According to PBEsol, trigonal HfPd₂P₂ (P3̄m1, no. 164) has an electronic density of states near the Fermi level (within about 0.2 eV) of 0.606 states/eV per atom, a polycrystalline shear modulus in the Voigt-Reuss-Hill approximation of 55.90 GPa, an E_VRH of 150.8 GPa, a stiffness matrix element C11 of 233.9 GPa, a stiffness matrix element C12 of 119.9 GPa and a stiffness matrix element C13 of 143.3 GPa.